r2SCAN+rVV10 gives Cs$_3$RbNp$_2$Se$_6$ (#12) a nearest-neighbour Np–Se distance of 2.67 Å, a nearest-neighbour Rb–Se distance of 3.31 Å and a nearest-neighbour Cs–Se distance of 3.43 Å.
r2SCAN+rVV10 predicts that CaIn$_2$Bi$_2$ (#139) has a first-neighbor distance r(In–In) of 3.03 Å, a first-neighbor distance r(Bi–Bi) of 3.06 Å and a nearest-neighbour Ca–Bi distance of 3.39 Å.
r2SCAN gives BiTaO$_4$ (bismuth tantalate) (#8) a nearest-neighbour Ta–O distance of 1.84 Å and a nearest-neighbour Bi–O distance of 2.12 Å.
r2SCAN gives Pd2Cu3Au3 (Immm) a nearest-neighbour Pd–Cu distance of 2.66 Å and a nearest-neighbour Cu–Au distance of 2.70 Å.